Computed values

| Compound | Symmetry | System | Theory | Remark | Result |
|---|---|---|---|---|---|
| CsAc$_{2}$F$_{7}$ | Cmmm | - | PBEsol | - | electron effective mass m* 0.53 m₀ |
| NiPt$_{2}$Ag$_{5}$ | Cmmm | - | PBEsol | - | net magnetization 0.0 μB/atom |
| Ca2RuAg3O6 | C2/m | Cd substituting for Ag (3-fold site), 1 in 9 | r2SCAN | not the ground state | total spin magnetic moment of the cell 8 μB; maximum local spin moment 1.725 μB |
| Sc3Mn2IrSn3 | Amm2 | - | BLYP | - | mean density of states in a window of roughly ±0.4 eV centred on E$_{F}$ 0.791 states/eV per atom; DOS spin polarization near E$_{F}$ -29.17 %; maximum local spin moment 3.269 μB |
| silver orthosilicate (Ag$_{4}$SiO$_{4}$) | P4$_{2}$/n | (001) surface plane, 4.6 Å thick film | HSE06 | - | calculated energy gap 1.7 eV |
| chalcopyrite silver aluminum sulfide | - | - | PBEsol | - | bulk modulus B$_{0}$ 75 GPa |
| CdZn2SeTe2 | Cm | P substituting for Te (next to 2 Cd and 2 Zn), 1 in 12 | PBEsol | - | energy of substitution 1.1 eV |
| YHOS | P2$_{1}$/m | (010) surface plane, 9.7 Å thick film | r2SCAN | - | E$_{vac}$ − E$_{VBM}$ 5.1 eV |
| Hf$_{3}$Zr$_{2}$TiN$_{6}$ | P$\bar{3}$m1 | - | PBEsol | - | mean density of states in a window of roughly ±0.4 eV centred on E$_{F}$ 0.320 states/eV per atom |
| HfFe$_{2}$Ge | Fm$\bar{3}$m | neutral Fe monovacancy, 32-atom simulation cell | r2SCAN | doubtful | average outward movement of the atoms coordinating the defect site -0.083 Å; largest atomic shift in the host crystal 0.206 Å |
| La$_{6}$BiSbO$_{6}$ | Cm | - | PBEsol | - | electron effective mass m* 0.83 m₀ |
| yttrium zirconate (Y$_{2}$Zr$_{2}$O$_{7}$) | C2/m | - | DD-RSH-CAM | - | calculated energy gap 7.4 eV |
| NbIr | - | film, in (001) orientation,, about 10 Å thick, with tantalum in place of the outermost niobium | HSE06 | - | work function 4.3 eV |
| SrCa$_{2}$Zn$_{9}$ | R$\bar{3}$m | - | PET-OMat-S (machine-learned potential) | - | volume per atom 20 Å3/atom |
| V6PtIn | Pm-3 | - | r²SCAN+rVV10 | - | mean density of states in a window of roughly ±0.4 eV centred on E$_{F}$ 1.144 states/eV per atom |
| Ti$_{5}$Mo$_{3}$ | P4/mmm | (110) surface plane, 6.7 Å thick film | PBEsol | - | mean density of states in a window of roughly ±0.2 eV centred on E$_{F}$ 1.620 states/eV per atom |